Relaxed structures from a DFT study of interstitial H in amorphous In-Ti oxide (In:Ti = 5:1)

They can include metastable forms and reference structures, such as a clean host or a free molecule. Learned potentials proposed many of the starting structures, and made any amorphous part.

A periodic cell (HIn50O95Ti10, charge -1), relaxed in HSE06:
156
Lattice="12.7301 0 0 0 12.7301 0 0 0 12.7301" pbc="T T T"
In 1.026 2.359 0.078
O 4.114 3.674 0.324
In 2.655 8.653 0.369
O 12.566 6.25 0.582
O 4.875 8.96 0.559
O 5.536 11.487 0.737
O 8.449 11.109 0.844
Ti 7.079 12.351 0.847
O 12.601 0.903 0.972
O 10.267 4.021 0.981
In 12.025 8.149 0.974
In 6.668 7.939 1.1
O 6.16 1.585 1.229
In 4.058 1.813 1.239
O 8.355 6.498 1.219
O 2.901 6.584 1.363
O 1.012 3.908 1.512
In 4.775 5.328 1.488
In 8.405 4.436 1.766
O 10.29 0.359 1.904
In 11.836 4.845 1.906
In 10.337 10.95 1.924
In 4.091 10.898 2.115
O 3.402 0.108 2.16
O 10.667 8.932 2.239
O 2.516 9.671 2.245
O 6.392 4.249 2.344
O 7.818 9.013 2.442
Ti 12.128 0.462 2.746
O 7.459 12.677 2.706
O 8.629 2.473 2.804
O 5.914 6.959 2.837
O 12.368 11.421 2.83
In 9.123 7.502 2.983
O 10.875 6.289 3.155
O 0.708 7.969 3.223
O 2.987 2.651 3.291
Ti 9.239 0.886 3.481
In 6.653 2.059 3.474
In 2.501 6.699 3.457
O 0.748 1.26 3.645
O 11.68 3.689 3.627
O 4.179 5.27 3.569
O 5.351 10.259 3.574
In 7.38 10.717 3.604
In 1.007 3.376 3.775
O 8.393 5.43 3.841
In 1.065 10.057 3.752
O 9.425 11.238 3.891
In 2.754 0.647 4.048
Ti 6.497 5.417 4.048
O 10.922 0.971 4.283
O 4.957 1.326 4.547
O 1.36 5.325 4.503
In 5.415 8.34 4.467
In 11.905 7.533 4.554
In 4.19 3.548 4.749
O 6.26 3.764 4.842
In 10.283 4.793 4.752
O 3.363 8.036 4.791
O 2.155 11.521 4.818
O 8.168 1.121 4.966
O 9.748 7.982 5.069
O 7.29 9.262 5.161
O 12.231 9.547 5.215
O 6.134 6.555 5.441
In 10.193 10.072 5.449
O 11.572 6.03 5.951
In 11.545 1.805 6.149
O 0.558 3.05 6.089
O 6.57 11.684 6.106
O 2.924 0.796 6.267
O 10.262 3.511 6.35
In 4.984 0.253 6.374
O 3.233 3.85 6.498
In 0.729 5.261 6.504
O 0.262 0.032 6.825
In 8.196 0.282 6.826
In 3.064 8.118 6.822
O 5.143 9.153 6.809
Ti 6.831 9.927 6.777
Ti 1.819 11.875 6.797
O 8.444 5.84 6.897
O 1.714 10.059 6.95
O 8.979 11.002 6.888
Ti 9.448 7.532 7.083
O 1.103 7.306 7.228
O 10.646 8.915 7.317
O 10.194 0.885 7.448
H 4.136 11.512 7.355
In 2.093 2.3 7.484
In 6.454 6.339 7.524
O 4.209 6.38 7.567
O 6.237 1.316 7.652
O 7.844 8.339 7.65
In 12.689 9.159 7.665
O 5.728 4.33 7.927
In 9.612 4.569 8.038
Ti 3.73 4.721 8.165
O 1.728 4.916 8.376
O 10.26 6.616 8.488
Ti 6.312 2.826 8.696
O 6.467 10.471 8.654
O 2.175 12.244 8.692
O 8.099 3.124 8.81
In 4.302 10.17 8.771
In 9.945 11.26 8.754
O 0.626 2.05 8.906
O 3.666 2.789 8.864
O 3.001 8.557 8.861
O 11.972 10.805 8.897
O 8.304 0.033 9.006
In 0.095 0.022 9.129
In 9.67 1.687 9.393
O 10.767 3.566 9.449
In 1.581 7.022 9.498
O 6.654 6.752 9.692
O 0.005 8.434 9.707
In 7.249 8.832 9.841
In 0.181 3.769 9.939
O 3.993 5.108 10.016
O 9.118 9.831 9.964
In 6.683 12.13 10.046
O 10.926 0.179 10.095
O 4.624 11.698 10.315
O 0.078 5.788 10.434
In 11.14 7.079 10.351
O 5.829 2.555 10.489
O 5.074 8.905 10.517
In 4.713 6.866 10.782
In 3.761 3.182 10.957
O 9.717 5.732 11.047
In 2.686 12.246 10.975
In 12.392 10.128 11.136
O 0.659 12.017 11.078
O 1.776 3.849 11.443
O 2.63 7.11 11.448
O 6.848 10.558 11.402
O 9.334 1.903 11.557
O 12.034 2.626 11.642
In 10.183 3.821 11.677
In 7.832 6.149 11.744
O 7.183 0.34 11.883
O 7.779 8.23 11.909
O 10.891 8.55 11.859
Ti 5.095 10.205 11.914
In 9.152 9.86 12.019
O 2.901 1.37 12.08
In 7.152 2.345 12.106
In 11.052 0.598 12.203
O 3.257 10.582 12.168
O 7.885 4.164 12.385
O 10.899 11.185 12.469
In 1.657 5.562 12.638
O 5.744 6.325 12.555
O 0.717 9.181 12.69

A periodic cell (HIn50O95Ti10, charge -1), relaxed in r2SCAN:
156
Lattice="12.7301 0 0 0 12.7301 0 0 0 12.7301" pbc="T T T"
In 1.883 5.411 0.115
O 0.705 9.211 0.156
O 3.776 3.999 0.335
In 2.661 8.589 0.536
O 12.693 6.112 0.603
O 4.931 8.81 0.569
Ti 7.14 12.015 0.659
O 8.589 10.872 0.835
O 12.612 0.856 0.892
O 10.319 4.058 0.929
O 5.453 11.401 0.877
In 6.761 7.918 1.018
In 12.057 7.982 1.023
O 2.984 0.078 1.223
In 3.787 2.039 1.233
O 8.445 6.58 1.162
O 5.857 1.827 1.254
In 4.817 5.457 1.462
O 2.946 6.642 1.517
O 1.03 3.764 1.613
In 8.48 4.554 1.712
O 10.296 0.308 1.754
In 10.433 10.871 1.888
In 11.884 4.771 1.963
O 6.444 4.348 2.266
O 10.74 8.868 2.315
O 2.623 9.716 2.336
In 3.98 11.261 2.4
O 7.747 8.982 2.51
O 7.512 12.623 2.463
Ti 12.122 0.436 2.662
O 8.647 2.491 2.657
O 5.878 6.967 2.773
O 12.388 11.385 2.782
In 9.125 7.526 2.986
O 10.877 6.252 3.143
In 6.655 2.33 3.197
O 0.696 7.864 3.185
Ti 9.152 0.83 3.348
O 3.047 2.526 3.292
O 0.728 1.204 3.647
O 4.223 5.254 3.614
In 2.532 6.66 3.581
In 1.007 9.93 3.647
O 5.36 10.336 3.629
In 7.389 10.744 3.597
O 11.628 3.635 3.731
In 0.999 3.292 3.85
O 8.358 5.492 3.802
O 9.447 11.22 3.829
In 2.644 0.41 3.892
H 4.967 0.595 3.99
Ti 6.438 5.49 4.032
O 10.889 0.925 4.148
In 5.384 8.412 4.401
O 5.358 1.309 4.542
O 1.326 5.262 4.521
In 11.89 7.513 4.561
In 4.175 3.518 4.757
O 6.239 3.802 4.807
In 10.191 4.868 4.755
O 8.262 1.046 4.892
O 3.338 8.073 4.855
O 1.925 11.316 4.907
O 9.733 7.984 5.067
O 7.268 9.324 5.211
O 12.252 9.513 5.241
O 6.141 6.667 5.394
In 10.191 10.103 5.444
In 11.246 1.994 5.944
O 3.014 0.858 6.013
O 11.546 6.014 5.962
O 0.401 2.971 6.115
O 6.488 11.739 6.164
O 9.977 3.587 6.33
O 3.052 3.775 6.406
In 0.685 5.236 6.534
In 4.939 0.302 6.559
Ti 2.095 11.62 6.705
In 8.163 0.298 6.82
Ti 6.721 9.969 6.816
O 8.375 5.893 6.888
In 3.082 8.071 6.93
O 5.06 9.171 6.917
O 8.96 11.045 6.869
Ti 9.364 7.589 7.041
O 0.821 0.011 7.299
O 1.087 7.275 7.289
O 10.592 8.985 7.322
O 1.812 9.925 7.308
O 10.197 0.91 7.4
In 1.981 2.129 7.387
O 4.166 6.265 7.361
In 6.369 6.341 7.474
O 6.303 1.34 7.708
O 7.774 8.39 7.664
In 12.639 9.119 7.715
O 3.726 11.707 7.698
O 5.691 4.313 7.841
Ti 3.653 4.635 8.059
In 9.508 4.647 8.127
O 1.664 4.798 8.358
O 10.232 6.688 8.416
O 3.734 2.734 8.726
O 6.443 10.536 8.733
In 9.943 11.237 8.743
Ti 6.24 2.87 8.751
O 8.037 3.186 8.909
O 11.977 10.829 8.899
O 8.301 0.002 9.046
In 4.255 10.143 9.008
O 0.852 1.982 9.124
O 3.216 8.23 9.078
In 0.079 0.043 9.274
O 10.76 3.501 9.338
In 9.617 1.676 9.392
O 6.565 6.716 9.613
In 1.532 6.931 9.604
O 0.021 8.454 9.774
In 7.271 8.812 9.786
In 0.123 3.763 9.865
O 3.875 5.162 9.892
O 9.164 9.748 9.927
O 10.906 0.185 10.147
In 6.62 12.153 10.115
O 12.619 5.778 10.238
In 11.041 7.104 10.303
O 5.739 2.681 10.571
O 5.244 8.963 10.565
O 4.579 11.736 10.575
In 4.567 6.969 10.672
In 3.63 3.267 10.832
O 9.561 5.647 10.774
O 1.013 11.838 10.889
In 12.534 10.091 11.203
O 1.635 3.95 11.378
In 7.67 6.076 11.51
O 9.236 1.913 11.557
O 11.917 2.603 11.594
In 10.119 3.83 11.625
O 2.581 7.045 11.575
O 6.921 10.689 11.669
O 7.813 8.168 11.79
O 7.136 0.398 11.945
O 2.825 1.65 11.932
O 10.924 8.405 11.933
In 2.793 12.276 11.863
In 9.268 9.729 11.973
Ti 5.108 10.157 12.082
O 3.233 10.272 12.116
In 7.018 2.393 12.228
In 10.877 0.616 12.274
O 7.89 4.187 12.382
O 5.721 6.314 12.423
O 10.996 11.133 12.403
In 0.918 2.396 12.708

A periodic cell (HIn50O95Ti10, charge -1), relaxed in HSE06:
156
Lattice="12.7301 0 0 0 12.7301 0 0 0 12.7301" pbc="T T T"
In 1.902 5.423 0.127
O 0.715 9.193 0.142
O 3.764 4.027 0.347
O 12.706 6.119 0.584
In 2.667 8.616 0.573
O 4.934 8.789 0.576
Ti 7.148 11.967 0.625
O 8.626 10.871 0.772
O 12.58 0.883 0.859
O 10.317 4.053 0.938
O 5.475 11.36 0.914
In 6.759 7.921 1.036
In 12.049 7.979 0.97
O 8.43 6.56 1.149
O 3.044 0.081 1.177
In 3.759 2.051 1.238
O 5.821 1.896 1.291
In 4.824 5.471 1.474
O 2.947 6.655 1.534
O 1.02 3.773 1.599
O 10.292 0.294 1.741
In 8.484 4.538 1.714
In 11.886 4.785 1.934
In 10.428 10.866 1.88
O 6.461 4.383 2.27
O 10.747 8.859 2.256
O 2.61 9.773 2.338
In 3.989 11.299 2.446
O 7.527 12.581 2.416
O 7.808 8.985 2.463
Ti 12.111 0.444 2.63
O 8.619 2.457 2.659
O 12.382 11.408 2.732
O 5.91 6.993 2.8
In 9.139 7.517 2.965
O 10.891 6.276 3.117
In 6.645 2.355 3.214
O 0.726 7.868 3.221
Ti 9.137 0.801 3.329
O 3.044 2.534 3.288
In 7.398 10.716 3.547
O 0.739 1.201 3.574
O 4.249 5.282 3.595
In 2.533 6.66 3.594
In 0.982 9.956 3.628
O 5.382 10.294 3.612
O 11.645 3.683 3.701
In 0.988 3.28 3.837
O 8.382 5.501 3.79
O 9.449 11.204 3.807
In 2.643 0.416 3.941
H 4.976 0.626 4.037
Ti 6.461 5.521 4.02
O 10.884 0.953 4.107
In 11.869 7.558 4.531
In 5.38 8.424 4.48
O 5.356 1.34 4.583
O 1.423 5.207 4.56
In 4.19 3.545 4.705
In 10.229 4.903 4.728
O 6.249 3.834 4.781
O 8.264 0.977 4.869
O 3.34 8.043 4.879
O 1.865 11.331 4.911
O 9.715 7.967 5.07
O 7.323 9.396 5.219
O 12.19 9.543 5.155
O 6.167 6.666 5.401
In 10.156 10.092 5.441
In 11.215 1.994 5.918
O 11.592 6.044 5.918
O 2.967 0.821 6.079
O 0.387 2.92 6.052
O 10.005 3.629 6.29
O 6.458 11.755 6.262
O 3.185 3.69 6.406
In 0.679 5.248 6.525
In 4.896 0.302 6.63
Ti 2.045 11.597 6.701
In 8.145 0.292 6.822
O 5.107 9.131 6.811
Ti 6.716 9.967 6.82
O 8.358 5.907 6.915
In 3.078 8.07 6.941
O 9.021 11.075 6.887
Ti 9.353 7.586 7.061
O 1.746 9.88 7.235
O 10.626 8.936 7.303
O 0.756 12.652 7.305
O 10.133 0.981 7.382
In 1.952 2.196 7.382
O 4.143 6.247 7.36
O 1.128 7.214 7.405
In 6.349 6.332 7.484
O 7.794 8.415 7.67
O 3.679 11.643 7.698
O 6.257 1.351 7.758
In 12.634 9.092 7.777
O 5.683 4.332 7.898
Ti 3.649 4.608 8.039
In 9.481 4.616 8.094
O 1.642 4.537 8.225
O 10.195 6.667 8.435
O 6.392 10.497 8.747
O 3.785 2.762 8.776
Ti 6.202 2.878 8.789
In 9.939 11.253 8.773
O 8.008 3.179 8.907
O 11.953 10.794 8.963
O 8.285 0 9.052
O 0.848 1.942 9.108
O 3.231 8.307 9.056
In 4.237 10.176 9.079
In 0.089 0.015 9.28
O 10.74 3.513 9.325
In 9.598 1.685 9.388
O 6.565 6.724 9.621
In 1.599 7.005 9.667
In 0.127 3.739 9.835
O 0.051 8.456 9.817
In 7.248 8.8 9.8
O 3.745 5.238 9.87
O 9.095 9.803 9.939
O 10.909 0.2 10.115
O 12.698 5.776 10.108
In 6.634 12.122 10.129
In 11.092 7.042 10.288
O 5.724 2.751 10.613
O 5.234 8.951 10.609
O 4.585 11.755 10.583
In 4.612 6.945 10.71
In 3.607 3.317 10.846
O 9.617 5.649 10.869
O 1.055 11.826 10.874
In 12.559 10.106 11.207
O 1.616 3.979 11.384
O 9.251 1.879 11.555
O 11.92 2.627 11.561
In 10.11 3.794 11.639
In 7.73 6.085 11.58
O 2.62 7.076 11.608
O 6.888 10.694 11.69
O 7.811 8.175 11.801
O 2.797 1.687 11.933
O 10.932 8.37 11.891
In 2.814 12.303 11.86
O 7.09 0.408 11.966
In 9.304 9.69 11.96
Ti 5.092 10.143 12.118
O 3.244 10.286 12.129
In 10.871 0.592 12.253
In 6.971 2.396 12.261
O 7.902 4.156 12.386
O 5.749 6.297 12.438
O 11.02 11.12 12.377
In 0.895 2.422 12.694

A periodic cell (HIn50O95Ti10, charge -1), relaxed in r2SCAN:
156
Lattice="12.7301 0 0 0 12.7301 0 0 0 12.7301" pbc="T T T"
O 0.754 9.15 0.001
In 0.991 2.332 0.127
O 4.135 3.693 0.315
In 2.673 8.534 0.417
O 12.558 6.219 0.594
O 4.891 8.888 0.608
O 5.601 11.403 0.744
O 8.473 11.103 0.799
O 12.653 0.775 0.93
Ti 7.091 12.34 0.886
O 10.269 4.004 0.996
In 12.067 8.125 1.07
O 6.179 1.576 1.25
In 6.7 7.95 1.165
In 4.09 1.874 1.331
O 2.901 6.525 1.347
O 8.372 6.496 1.264
O 1.011 3.893 1.532
In 4.795 5.299 1.541
O 10.302 0.34 1.847
In 8.402 4.429 1.802
In 11.827 4.835 1.946
In 10.29 10.902 1.949
O 3.421 0.05 2.072
In 4.095 10.809 2.068
O 10.669 8.897 2.319
O 2.58 9.49 2.329
O 6.389 4.199 2.421
O 7.846 9.075 2.481
Ti 12.141 0.403 2.721
O 7.484 12.674 2.744
O 8.655 2.481 2.784
O 12.353 11.346 2.813
O 5.936 6.953 2.909
In 9.089 7.51 3.062
O 0.642 7.894 3.127
O 3.034 2.66 3.225
O 10.838 6.25 3.204
Ti 9.256 0.881 3.475
In 6.682 2.08 3.51
In 2.513 6.705 3.471
O 0.78 1.248 3.557
O 4.175 5.259 3.614
O 5.325 10.251 3.604
O 11.669 3.656 3.66
In 1.043 9.965 3.696
In 1.007 3.347 3.797
In 7.346 10.761 3.751
In 2.793 0.624 3.946
O 8.373 5.437 3.909
O 9.44 11.255 3.925
Ti 6.482 5.418 4.142
O 10.954 0.947 4.254
O 4.962 1.32 4.545
O 1.337 5.325 4.481
In 5.376 8.351 4.532
In 11.911 7.485 4.57
O 2.094 11.493 4.673
In 4.185 3.51 4.789
In 10.29 4.788 4.807
O 6.256 3.755 4.934
O 3.294 8.011 4.873
O 8.22 1.182 4.973
O 9.775 7.943 5.133
O 7.363 9.184 5.195
O 12.26 9.489 5.226
O 6.036 6.531 5.55
In 10.217 10.069 5.472
O 6.663 11.665 5.924
O 11.662 6.008 6.012
O 2.78 0.826 6.074
O 0.578 3.02 6.068
In 11.525 1.787 6.15
In 4.96 0.164 6.356
O 10.259 3.504 6.398
O 3.171 3.953 6.513
In 0.825 5.213 6.517
Ti 1.621 11.899 6.522
O 5.131 9.192 6.641
O 0.029 12.685 6.676
In 8.19 0.276 6.82
Ti 6.818 9.93 6.785
O 8.451 5.844 6.918
In 3.153 8.289 6.944
O 1.686 10.075 6.883
O 8.991 10.989 6.917
Ti 9.431 7.547 7.12
O 1.26 7.321 7.406
O 10.658 8.925 7.362
O 10.161 0.883 7.464
O 6.301 1.37 7.542
In 2.106 2.221 7.476
In 6.461 6.364 7.599
O 7.785 8.324 7.712
In 12.714 9.122 7.703
O 5.681 4.359 7.902
O 4.124 6.531 7.903
In 9.612 4.577 8.093
Ti 3.752 4.712 8.214
In 4.032 11.157 8.366
O 2.145 12.379 8.356
O 1.673 4.838 8.464
O 10.287 6.615 8.507
O 6.394 10.536 8.61
Ti 6.308 2.812 8.66
O 0.565 1.988 8.843
O 3.666 2.748 8.835
O 8.079 3.155 8.85
In 9.945 11.237 8.787
O 3.159 9.28 8.884
O 11.999 10.748 8.949
O 8.277 0.021 9.031
In 0.129 12.689 9.121
In 9.654 1.652 9.408
O 10.752 3.522 9.481
In 1.478 6.799 9.535
H 3.843 8.965 9.532
O 6.676 6.7 9.755
O 0.039 8.354 9.75
In 7.159 8.857 9.834
In 0.15 3.671 9.949
O 9.11 9.765 9.958
O 10.942 0.137 10.109
O 4.025 4.963 10.086
In 6.621 12.149 10.062
In 11.108 7.054 10.405
O 4.523 11.744 10.426
O 5.818 2.426 10.456
O 12.716 5.674 10.543
O 4.979 8.754 10.601
In 4.754 6.704 10.857
In 3.764 3.066 10.975
O 9.674 5.686 11.012
O 0.765 11.925 11.016
In 12.412 10.066 11.161
O 6.804 10.501 11.338
O 1.765 3.762 11.431
O 2.615 7.023 11.369
In 2.712 12.204 11.425
O 9.303 1.872 11.57
O 12.003 2.559 11.673
In 10.171 3.794 11.694
In 7.833 6.142 11.778
O 7.169 0.298 11.896
O 7.753 8.224 11.936
O 10.906 8.5 11.923
Ti 5.098 10.103 11.903
In 9.172 9.81 12.015
In 7.144 2.316 12.108
In 10.987 0.556 12.249
O 2.91 1.389 12.207
O 7.871 4.144 12.418
O 3.285 10.536 12.448
O 10.935 11.128 12.465
In 1.636 5.476 12.646
O 5.776 6.28 12.636

A periodic cell (HIn50O95Ti10, charge -1), relaxed in HSE06:
156
Lattice="12.7301 0 0 0 12.7301 0 0 0 12.7301" pbc="T T T"
O 0.754 9.146 0.008
In 0.97 2.344 0.123
O 4.094 3.712 0.338
In 2.667 8.543 0.445
O 12.602 6.211 0.589
O 4.895 8.875 0.605
O 8.472 11.095 0.776
O 5.604 11.385 0.755
O 12.617 0.797 0.91
Ti 7.085 12.318 0.879
O 10.268 4.027 0.991
In 12.056 8.103 1.022
O 6.159 1.572 1.249
In 6.702 7.946 1.171
In 4.081 1.886 1.345
O 8.364 6.48 1.269
O 2.923 6.542 1.38
O 1.009 3.887 1.533
In 4.815 5.303 1.549
O 10.292 0.33 1.849
In 8.406 4.412 1.804
In 11.831 4.846 1.929
In 10.288 10.902 1.936
O 3.451 0.063 2.11
In 4.111 10.826 2.098
O 10.668 8.894 2.25
O 2.571 9.545 2.318
O 6.404 4.208 2.415
O 7.856 9.053 2.481
Ti 12.125 0.416 2.699
O 7.481 12.646 2.724
O 8.637 2.448 2.779
O 12.346 11.375 2.771
O 5.959 6.949 2.914
In 9.106 7.503 3.047
O 3.037 2.656 3.247
O 10.859 6.275 3.187
O 0.683 7.886 3.158
Ti 9.247 0.864 3.466
O 0.771 1.259 3.513
In 6.681 2.06 3.531
In 2.533 6.696 3.503
O 11.688 3.699 3.649
O 4.205 5.257 3.61
O 5.35 10.224 3.597
In 1.014 9.987 3.659
In 7.363 10.738 3.736
In 1.006 3.342 3.803
O 8.393 5.425 3.9
O 9.444 11.24 3.907
In 2.772 0.63 3.962
Ti 6.503 5.41 4.128
O 10.944 0.973 4.229
O 1.421 5.279 4.512
In 5.41 8.336 4.543
O 4.966 1.324 4.574
In 11.911 7.52 4.559
O 2.045 11.505 4.666
In 4.193 3.521 4.788
In 10.322 4.822 4.795
O 6.262 3.754 4.909
O 3.342 7.985 4.888
O 8.216 1.138 4.957
O 9.768 7.935 5.13
O 12.218 9.523 5.134
O 7.377 9.218 5.209
O 6.081 6.514 5.536
In 10.21 10.068 5.473
O 11.714 6.024 5.971
O 6.662 11.666 5.985
O 2.749 0.808 6.078
In 11.504 1.802 6.138
O 0.566 3.017 6.076
In 4.97 0.186 6.384
O 10.28 3.55 6.38
O 3.211 3.902 6.528
In 0.835 5.214 6.515
Ti 1.569 11.897 6.506
O 5.146 9.177 6.636
O 12.726 12.693 6.673
In 8.195 0.274 6.827
Ti 6.792 9.93 6.798
O 8.447 5.86 6.941
In 3.155 8.285 6.944
O 1.626 10.079 6.868
O 9.059 11.025 6.925
Ti 9.418 7.556 7.118
O 10.691 8.892 7.335
O 1.276 7.334 7.443
O 10.124 0.958 7.454
In 2.099 2.216 7.475
O 6.313 1.39 7.564
In 6.451 6.348 7.596
O 7.803 8.34 7.704
In 12.719 9.113 7.757
O 5.684 4.348 7.93
O 4.131 6.501 7.857
In 9.609 4.573 8.081
Ti 3.748 4.703 8.213
O 2.105 12.36 8.323
O 1.696 4.848 8.435
In 3.999 11.214 8.376
O 10.269 6.614 8.496
O 6.415 10.509 8.623
Ti 6.321 2.82 8.682
O 3.191 9.314 8.841
In 9.939 11.234 8.813
O 0.582 1.982 8.864
O 3.63 2.759 8.861
O 8.077 3.165 8.86
O 8.278 0.011 9.046
O 11.984 10.741 8.983
In 0.132 12.681 9.131
In 9.643 1.655 9.408
O 10.728 3.519 9.481
H 3.858 8.998 9.498
In 1.465 6.769 9.557
O 6.654 6.728 9.742
O 0.05 8.346 9.777
In 7.152 8.848 9.84
In 0.126 3.652 9.955
O 9.086 9.778 9.974
O 10.947 0.152 10.095
O 4.016 4.982 10.078
In 6.633 12.107 10.07
In 11.094 7.04 10.379
O 4.514 11.764 10.423
O 5.811 2.469 10.473
O 12.669 5.652 10.46
O 4.939 8.75 10.615
In 4.751 6.705 10.866
In 3.748 3.094 10.981
O 9.669 5.686 11.036
O 0.802 11.904 11.001
In 12.425 10.065 11.166
O 6.772 10.475 11.347
O 1.748 3.78 11.443
O 2.602 6.997 11.392
In 2.726 12.214 11.464
O 9.302 1.861 11.572
O 11.989 2.572 11.671
In 10.151 3.787 11.694
In 7.84 6.135 11.81
O 7.149 0.291 11.9
O 7.756 8.213 11.946
O 10.909 8.487 11.894
Ti 5.08 10.079 11.911
In 9.182 9.787 12.018
In 7.131 2.304 12.113
In 10.974 0.55 12.231
O 2.893 1.402 12.23
O 7.87 4.124 12.424
O 10.933 11.127 12.444
O 3.292 10.534 12.451
O 5.779 6.272 12.633
In 1.696 5.455 12.708
